First-principles data

## Mg2Si (111) (Fm-3m) on a ZrMo2O8 (20-1) (C2/c) substrate
r2SCAN+rVV10 results
work of separation: 1.11 J/m²
shortest distance across: 1.92 Å
interface dipole: -2.27 eV

## Ca2Ge (001) (Pnma) on a KPrO2 (10-14) (R-3m) substrate
r2SCAN+rVV10 results
work of separation: 0.801 J/m²
shortest distance across: 2.41 Å
interface dipole: 1.80 eV

## Ag (100) (Fm-3m) on a CuInTe2 (001) (I-42d) substrate, fit 3
r2SCAN+rVV10 results
shortest distance across: 2.71 Å
interface dipole: -1.16 eV

## ZnO (11-20) (P63mc)/AlInN2 (100) (Pmc21) [wurtzite (11-20)] interface, fit 3
r2SCAN+rVV10 with HSE06 band edges results
valence offset (film less substrate): -0.757 eV
conduction offset (film less substrate): -0.751 eV

## monolayer MoSi2N4 on a TiTe2 electrode
r2SCAN+rVV10 with HSE06 band edges results
remark: this method failed a lab check: a barrier's change between two contacts, against spectra
electron barrier: 1.37 eV
hole barrier: 1.01 eV

## Ba4Ta2O9 (10-12) (P63/m) on a ScAlN2 (010) (Pmc21) [wurtzite (10-10)] substrate, fit 3
r2SCAN+rVV10 results
work of separation: 1.04 J/m²
shortest distance across: 2.02 Å
interface dipole: -0.917 eV

## C (100) (Fd-3m) on an AgAlO2 (11-20) (P63/mmc) substrate
r2SCAN+rVV10 results
work of separation: 1.84 J/m²
shortest distance across: 1.44 Å
interface dipole: 1.27 eV

## orthorhombic Al2Tl2Y5 [Cmce]
r2SCAN results
energy of formation: -0.44 eV/atom

## NaBr (100) (Fm-3m) on a Mg2NF (001) (I41/amd) substrate
r2SCAN+rVV10 results
work of separation: 0.633 J/m²
shortest distance across: 2.60 Å
interface dipole: 0.0412 eV

## Mo0.5W0.5S2 on MoTeSe
r2SCAN+rVV10 with HSE06 band edges results
remark: this method failed a lab check: barrier for holes
hole barrier from the lower sheet into the upper: 0.298 eV

## amorphous HfSiO4 with a MgMo overlayer
r2SCAN with HSE06 band edges results
remark: a learned potential made the glass; doubtful
hole barrier: 5.04 eV

## AlInP2 (100) (P-4m2) [zincblende (110)] covered by NbP (001) (I41md)
r2SCAN+rVV10 with HSE06 band edges results
remark: this method failed a lab check: a barrier's change between two metals on one substrate
electron barrier: 1.14 eV
hole barrier: 1.05 eV

## PrMg (110) (Pm-3m) on a CoAl2O4 (110) (Fd-3m) substrate
r2SCAN+rVV10 results
remark: this method failed a lab check: work of separation
work of separation: 2.22 J/m²

## P4/mbm RbAlF4(100) on Pnma Li3PO4(110), fit 2
r2SCAN+rVV10 results
work of separation: 0.871 J/m²
shortest distance across: 1.73 Å
interface dipole: -0.403 eV

## Pt (111) (Fm-3m) on an As (0001) (R-3m) substrate
r2SCAN+rVV10 results
work of separation: 2.06 J/m²
shortest distance across: 2.37 Å
contact potential: 1.43 eV

## VTc (100) (Pm-3m) on an AuSn4 (010) (Ccce) substrate
r2SCAN+rVV10 results
work of separation: 3.50 J/m²
shortest distance across: 2.78 Å
contact potential: -0.313 eV